DFT results

crystal  space group  case  functional  remark  result
La-doped tetragonal (P42/nmc) HfO2 with La on 6.25% of cation sites and compensating vacancies on 1.56% of O sites  -  stress-free, one quasi-random Hf30La2O63 cell  r2SCAN+rVV10  the tetragonal cell is distorted, and is tetragonal only on average  volumetric mass density 10.230 g/cc; effective IR-active phonon frequency 210 cm^-1
CoSi2  Fm-3m  randomly placed B atoms on Si sites, 12.1 per 100 lattice sites, or 18% of the Si sites  GGA-PBEsol  many defects may have changed form on relaxing  crystallographic density Dx 5.19 g/cc; ΔV/V0 vs. the defect-free crystal with equal site count (uncertainty ≥ 0.5 percentage points) -7.2 %
Al2 Y1  Fd-3m, #227  randomly distributed Y vacancies, 5.9 per 100 lattice sites, or 18% of the Y sites  GGA-PBEsol  -  crystallographic density Dx 3.61 g/cc; ΔV/V0 vs. the defect-free crystal with equal site count (uncertainty ≥ 0.5 percentage points) -1.9 %
tantalum heminitride  P-3m1, #164  randomly distributed Cl_N substitutional defects, 3.0 per 100 lattice sites, or 9% of the N sites  GGA-PBEsol  many defects may have changed form on relaxing  crystallographic density Dx 15.5 g/cc; ΔV/V0 vs. the defect-free crystal with equal site count (uncertainty ≥ 0.5 percentage points) 2.4 %
wurtzite AlN with Y on 16.7% of the cation sites, with the dopants confined to every second basal plane  -  stress-free, Al40Y8N48 cell  r2SCAN+rVV10  -  volumetric mass density 3.714 g/cc; effective IR-active phonon frequency for E ⊥ c 596 cm^-1; effective polar phonon frequency along c 554 cm^-1
Ca-doped tetragonal (P42/nmc) HfO2 with Ca on 9.38% of cation sites and compensating vacancies on 4.69% of O sites  -  stress-free, one quasi-random Hf29Ca3O61 cell  r2SCAN+rVV10  the tetragonal cell is distorted, and is tetragonal only on average; nearer to cubic than to tetragonal  volumetric mass density 9.808 g/cc
calcium-doped ZrO2 in the polar Pca2_1 phase, Ca on 3.12% of cation sites with compensating V_O on 1.56% of O sites  -  (001) film at -2% biaxial strain, one quasi-random Zr31CaO63 cell  r2SCAN+rVV10  -  volumetric mass density 6.064 g/cc; effective IR-active phonon frequency 318 cm^-1
In-doped wurtzite Zn0.67Mg0.33O with In on 8.33% of cation sites and charge-compensating vacancies on 4.17% of cation sites  -  stress-free, one quasi-random Zn26Mg16In4O48 cell  r2SCAN+rVV10  -  volumetric mass density 4.848 g/cc; effective IR-active phonon frequency for E ⊥ c 435 cm^-1; effective polar phonon frequency along c 307 cm^-1
polar ZrO2 (Pca2_1, No. 29) with 12.5% overall cation-site La occupancy built up by successively filling adjacent cation layers parallel to the bc plane and 3.12% of the O positions left empty to compensate  -  stress-free, Zr28La4O62 cell  r2SCAN+rVV10  a more distorted form of the stress-free polar phase is lower  volumetric mass density 6.058 g/cc; effective IR-active phonon frequency 258 cm^-1
yttrium-doped HfO2 in the polar Pca2_1 phase, Y on 12.5% of cation sites with compensating V_O on 3.12% of O sites  -  (111) film at +2% biaxial strain, one quasi-random Hf28Y4O62 cell  r2SCAN+rVV10  -  volumetric mass density 9.545 g/cc; effective IR-active phonon frequency 259 cm^-1
tetragonal polymorph of ZrO2 (P42/nmc) with germanium replacing 6.25% of the host cations  -  clamped to the polar phase's (001) plane at -2% biaxial strain, in its own lowest orientation, one quasi-random Zr30Ge2O64 cell  r2SCAN+rVV10  -  volumetric mass density 6.176 g/cc; effective IR-active phonon frequency 255 cm^-1
wurtzite AlN with Zn on 8.33% of the cation sites and Ti on 8.33% of the cation sites  -  (0001) film at +1% biaxial strain, one quasi-random Al40Zn4Ti4N48 cell  r2SCAN+rVV10  -  volumetric mass density 3.542 g/cc; effective IR-active phonon frequency for E ⊥ c 628 cm^-1; effective polar phonon frequency along c 537 cm^-1
Al–Si co-doped polar o-phase Hf0.5Zr0.5O2 (Pca2_1) with Al on 6.25% and Si on 3.12% of cation sites, compensated by vacancies on 1.56% of O sites  -  stress-free, one quasi-random Zr15Hf14Al2SiO63 cell  r2SCAN+rVV10  the polar phase is strongly distorted  volumetric mass density 7.790 g/cc; effective IR-active phonon frequency 270 cm^-1
(Sr, Hf)-codoped w-GaN with Sr on 25% and Hf on 25% of cation sites  -  stress-free, one quasi-random Ga24Sr12Hf12N48 cell  r2SCAN+rVV10  -  volumetric mass density 6.735 g/cc; effective IR-active phonon frequency for E ⊥ c 421 cm^-1; effective polar phonon frequency along c 367 cm^-1
boron-doped Hf0.5Zr0.5O2 in the polar Pca2_1 phase, B on 6.25% of cation sites with compensating V_O on 1.56% of O sites  -  stress-free, one quasi-random Hf15Zr15B2O63 cell  r2SCAN+rVV10  -  volumetric mass density 7.865 g/cc; effective IR-active phonon frequency 308 cm^-1
tetragonal (P42/nmc) Hf0.5Zr0.5O2  -  clamped to the polar phase's (101) plane at +3% biaxial strain, in its own lowest orientation, one quasi-random Hf16Zr16O64 cell  r2SCAN+rVV10  the tetragonal cell is distorted, and is tetragonal only on average  volumetric mass density 8.132 g/cc; effective IR-active phonon frequency 272 cm^-1
tetragonal P42/nmc HfO2 with Y and Nb substituting 6.25% and 6.25% of the cations, respectively  -  clamped to the polar phase's (001) plane at -2% biaxial strain, in its own lowest orientation, one quasi-random Hf28Y2Nb2O64 cell  r2SCAN+rVV10  the tetragonal cell is distorted, and is tetragonal only on average  volumetric mass density 9.979 g/cc; effective IR-active phonon frequency 228 cm^-1
monoclinic P21/c ZrO2 with 12.5% cation-site Nd doping and 3.12% of O sites vacant for charge compensation  -  stress-free, one quasi-random Zr28Nd4O62 cell  r2SCAN+rVV10  -  volumetric mass density 5.920 g/cc; effective IR-active phonon frequency 328 cm^-1
solid Ta2(NEt2)4Cl6  -  molecular crystal, space group P-1, 2 formula units per primitive cell  rev-vdW-DF2  -  mass per unit volume 2.042 g/cc
solid-state TiBr4  -  molecular crystal, space group Pa-3, 8 formula units per primitive cell  rev-vdW-DF2  -  mass per unit volume 3.525 g/cc; lattice constant 11.147 Å; frequency of the lowest optical mode at the Γ point 26 cm^-1
monoclinic P21/c Hf0.5Zr0.5O2 with 18.8% cation-site Nd doping and 4.69% of O sites vacant for charge compensation  -  stress-free, one quasi-random Hf13Zr13Nd6O61 cell  r2SCAN+rVV10  a more distorted form of the stress-free monoclinic phase is lower  volumetric mass density 7.644 g/cc; effective IR-active phonon frequency 321 cm^-1
tantalum trialuminide  I4/mmm, #139  randomly distributed Al vacancies, D022 structure, 6.2 per 100 lattice sites, or 8% of the Al sites  GGA-PBEsol  -  crystallographic density Dx 6.88 g/cc; ΔV/V0 vs. the defect-free crystal with equal site count (uncertainty ≥ 0.5 percentage points) -1.3 %
monoclinic (P21/c) HfO2 with uncompensated vacancies on 3.12% of the O sites  -  clamped to the polar phase's (001) plane at -2% biaxial strain, in its own lowest orientation, Hf32O62 cell  r2SCAN+rVV10  -  volumetric mass density 10.490 g/cc; effective IR-active phonon frequency 368 cm^-1
solid Cr(C5H4Me)2  -  molecular crystal, space group P21/c, 4 formula units per primitive cell  rev-vdW-DF2  -  mass per unit volume 1.446 g/cc; lattice parameter along the unique axis 7.541 angstrom
ruthenium monosilicide  Pm-3m, #221  randomly distributed Si_Ru substitutional defects, 6.1 per 100 lattice sites, or 12% of the Ru sites  GGA-PBEsol  many defects may have changed form on relaxing; not fully relaxed  crystallographic density Dx 7.86 g/cc; ΔV/V0 vs. the defect-free crystal with equal site count (uncertainty ≥ 0.5 percentage points) 2.6 %
amorphous Ta50N32O18  -  without spin  PBEsol on rescaled r2SCAN cells  not checked against measurements; a learned potential made the glass  mass density (ρm) 13.33 g/cc
monoclinic P21/c HfO2 with 3.12% cation-site Mg doping and 1.56% of O sites vacant for charge compensation  -  clamped to the polar phase's (111) plane at -1% biaxial strain, in its own lowest orientation, one quasi-random Hf31MgO63 cell  r2SCAN+rVV10  the monoclinic phase is strongly distorted  volumetric mass density 9.886 g/cc; effective IR-active phonon frequency 296 cm^-1
antimony-doped ZrO2 in the polar Pca2_1 phase, Sb on 6.25% of cation sites with compensating V_O on 1.56% of O sites  -  stress-free, one quasi-random Zr30Sb2O63 cell  r2SCAN+rVV10  -  volumetric mass density 6.045 g/cc; effective IR-active phonon frequency 299 cm^-1
nickel-doped HfO2 in the polar Pca2_1 phase, Ni on 9.38% of cation sites with compensating V_O on 4.69% of O sites  -  stress-free, one quasi-random Hf29Ni3O61 cell  r2SCAN+rVV10  -  volumetric mass density 10.003 g/cc; effective IR-active phonon frequency 305 cm^-1
La- and Ta-codoped o-ZrO2 (Pca2₁), La at 6.25% and Ta at 6.25% of the cation sublattice  -  (001) film at -2% biaxial strain, one quasi-random Zr28La2Ta2O64 cell  r2SCAN+rVV10  -  volumetric mass density 6.515 g/cc; effective IR-active phonon frequency 305 cm^-1
Ca-doped tetragonal (P42/nmc) Hf0.5Zr0.5O2 with Ca on 6.25% of cation sites and compensating vacancies on 3.12% of O sites  -  clamped to the polar phase's (001) plane at 0% biaxial strain, in its own lowest orientation, one quasi-random Hf15Zr15Ca2O62 cell  r2SCAN+rVV10  the tetragonal cell is distorted, and is tetragonal only on average  volumetric mass density 7.870 g/cc; effective IR-active phonon frequency 244 cm^-1
(Li, Ta)-codoped w-AlN with Li on 8.33% and Ta on 8.33% of cation sites  -  stress-free, one quasi-random Al40Li4Ta4N48 cell  r2SCAN+rVV10  -  volumetric mass density 4.038 g/cc; effective IR-active phonon frequency for E ⊥ c 624 cm^-1; effective polar phonon frequency along c 486 cm^-1